First-principles data

We ran r2SCAN ΔSCF on r2SCAN+rVV10 geometries on a surface Si atom (bonded to 3 O, and to F of the adsorbate; 1.4 Å below the adsorbate-free surface's top heavy atom) beside reacted F2 (split into F (on Si) and FHO (with OH from the slab, with no bond to the surface)) on α-cristobalite SiO₂(101) with 4.9 Q³ silanols/nm² (θ = 0.61 nm⁻²) (remark: its lab check passed, but had no case like this; other products may be lower) and found that its Si 2p3/2 core ionization energy (relative to the vacuum level of the surface with no adsorbate, calibrated using one experimental peak) is 109.07 eV, its Si 2p3/2 chemical shift referenced to the substrate's own Si 2p3/2 line is 0.42 eV, its initial-state contribution to the substrate-referenced silicon 2p3/2 binding-energy shift is 0.17 eV and its final-state (screening) contribution to the Si 2p3/2 binding energy shift from the substrate line is 0.25 eV.
We ran r2SCAN ΔSCF on r2SCAN+rVV10 geometries on the clean Si(100)-p(2×2) surface with asymmetric dimers and found that its Si 2p3/2 core-level binding energy of an interior atom about 4 Å below the surface (relative to vacuum, calibrated against one experimental peak) is 104.24 eV.